{"formula": "InS", "case": "two-dimensional (2D) nanosheet, isotropic in-plane strain of -1.5%", "xc": "DFT (PBEsol)", "mean distance to the nearest neighbour [Å]": 2.504, "height between the outermost atoms [Å]": 5.221, "shortest distance from In to its first shell of neighbours [Å]": 2.504, "longest distance from In to its first shell of neighbours [Å]": 2.774}
{"formula": "Ga4P3As", "sg": "Amm2", "xc": "DFT (PBEsol)", "electron effective mass [m_e]": 0.33}
{"formula": "Ga4PN2Sb", "sg": "I-42m", "xc": "PBE+D3(BJ)", "lowest optical phonon at the zone centre (negative if imaginary) [cm⁻¹]": 96.50}
{"formula": "HfCO4", "sg": "Cc", "xc": "DFT-LDA", "calculated smallest direct gap [eV]": 4.261}
{"formula": "Mg4S2SeTe", "sg": "R3m", "xc": "DFT (PBE)", "volume [Å³/atom]": 27}
{"formula": "Ti3Mo3CN5", "sg": "P3m1", "xc": "WC", "density of states within about 0.4 eV of the Fermi level [states/eV per atom]": 0.491}
{"formula": "MoTe2", "case": "two-dimensional (2D) nanosheet, isotropic in-plane strain of +3%", "xc": "BLYP", "energy relative to the unstrained cell [meV/atom]": 19.04, "mean in-plane stress, positive in tension [N/m]": 2.491}
{"formula": "GaAlAsSb", "sg": "P3m1", "xc": "r2SCAN meta-GGA", "electron effective mass [m_e]": 0.13}